| formula | space group | case | functional | remark | result |
|---|---|---|---|---|---|
| WTi2C2Si | P63/mmc, hexagonal | tin at the silicon position (Sn_{Si}), substitution level 1/8 | DFT-PBEsol | - | density of states N(E) averaged over approximately E_F ± 0.4 eV 0.472 states/eV per atom |
| CaSnTeO6 | P312, trigonal | - | MACE-MPA-0 (machine-learned potential) | - | atomic volume 14.0 Å³ per atom |
| FeCoGaSi | F-43m, cubic | (110) facet, 5.9 Å thick film | DFT-PBEsol | - | computed band-gap energy 0.00 eV |
| W2IrRh | I4/mmm | neutral Ir vacancy, 32-atom cell, from the pure elements | DFT-PBEsol | - | energy of formation 4.17 eV |
| RbCuH2 | Fd-3m, cubic | - | DFT (LDA) | - | atomic volume 13.5 Å³ per atom |
| Sr2AsCl | R-3m, rhombohedral | (11-20) facet, 4.5 Å thick film | hybrid DFT (HSE06) | - | electron affinity χ 2.16 eV |
| NbTi2SiC4 | P3m1, trigonal | (11-20) facet, 8.1 Å thick film | rMS-RPBEl | - | density of states N(E) averaged over approximately E_F ± 0.2 eV 0.318 states/eV per atom |
| GdCo9Si2 | I41/amd, tetragonal | manganese at the cobalt position (Mn_{Co}) (12-fold site), substitution level 1/18 | DFT-PBEsol | - | lattice parameter a 9.559 Å; length of lattice vector c 6.204 Å; doped-site bond distance d_avg, averaged over the 12 nearest neighbours 2.573 Å; relative change in mean atomic volume 0.765 % |
| In7P2Sb5 | Cm | neutral Sb vacancy (site 1 of 5), 42-atom cell, from the pure elements | hybrid DFT (HSE06) | doubtful: it includes the strain energy of another functional's geometry | energy of formation 2.64 eV |
| Fe6SiSn2 | P-62m | - | SCAN | - | formation energy per atom 0.05 eV/atom |
| Be4Hg2Zn2Te5Se3 | Cm | - | DFT-PBEsol | - | formation energy per atom -0.33 eV/atom |
| Ca2MgAg3 | P-3m1, trigonal | (10-10) facet, 4.3 Å thick film | HSEsol | - | computed band-gap energy 0.00 eV |